Computed values

compound & space group & functional & remark & formation energy from the elements [eV atom⁻¹] \\
\hline
zinc silicon nitride & No. 160 & SevenNet-0+D3(BJ) (machine-learned potential) & - & -0.64 \\
MgZn$_{2}$O$_{3}$ (magnesium zinc oxide) & No. 164 & SevenNet-l3i5 (machine-learned potential) & - & -1.77 \\
CeMoSi & P4/nmm & DFT (PBE) & doubtful: it includes the strain energy of another functional's geometry & -0.38 \\
PbFe$_{2}$O$_{4}$ (lead iron oxide) & No. 40 & MS2 & not the ground state; doubtful: it includes the strain energy of another functional's geometry & -1.12 \\
La2Ti3AuSi4 & P-4m2 & DFT-LDA & - & -0.73 \\
As$_{4}$O$_{4}$SeTe & No. 12 & MACE-MPA-0 (machine-learned potential) & doubtful: it includes the strain energy of another functional's geometry & -0.59 \\
FeMg$_{3}$S$_{8}$ (iron magnesium sulfide) & No. 148 & PET-OMat-S (machine-learned potential) & - & -0.75 \\
HfSiC$_{2}$ & No. 8 & SevenNet-0 (machine-learned potential) & - & -0.28 \\
Zr2Mo5CrN8 & P2/m & DFT (PBEsol) & - & -0.85 \\
Sn$_{2}$Bi$_{2}$Te$_{5}$ (tin bismuth telluride) & No. 160 & SCAN & doubtful: it includes the strain energy of another functional's geometry & -0.17 \\
Pt2CoNiSi4 & Pm & DFT (PBEsol) & doubtful: it includes the strain energy of another functional's geometry & -0.65 \\
Ga$_{2}$AlN$_{2}$Sb & No. 156 & PET-OMat-S (machine-learned potential) & - & -0.41 \\